compound, space group, case, functional, remark, result
NiAg, R-3m, -, SevenNet-l3i5 (machine-learned potential), without LO-TO splitting, top optical phonon 228 cm⁻¹
HfNbNO3, P21, (001) plane strained biaxially by -1.5%, r2SCAN, -, longest distance from Nb to its first shell of neighbours 2.214 Å; strain normal to the (001) plane 1.177 %
ordered Ge1.5Si1.5N4, Pm, +1% axial strain in the [100] direction, HSE06@PBE, -, theoretical smallest direct gap 4.618 eV
RuPtNiSi6, P3m1, -, LDA, -, density of states within about 0.2 eV of the Fermi level 0.256 states/eV per atom
1T-HfS2, -, (0001) plane strained biaxially by +3%, PET-OMAD-S+D3(BJ) (machine-learned potential), -, "energy relative to the unstrained cell 17.39 meV/atom; mean in-plane stress, positive in tension 4.484 GPa"
In3Al4P3As4, R3m, -, PET-OMAD-S+D3(BJ) (machine-learned potential), -, volume 23 Å³ per atom
Ti2NiCu, P21/m, -, LDA, -, volume 13 Å³ per atom
Rb2KVO8, I-42m, -, r2SCAN, -, volume 15 Å³ per atom